First-principles data

## Li8HgGa2 in R-3m
DFT (r2SCAN) results
real part of the relative permittivity at 633 nm: -13
imaginary relative permittivity (2nk) at 633 nm: 4.5

## Au2BiSb in No. 59
r2SCAN+rVV10 results
real part of the relative permittivity at 633 nm: -10
imaginary relative permittivity (2nk) at 633 nm: 16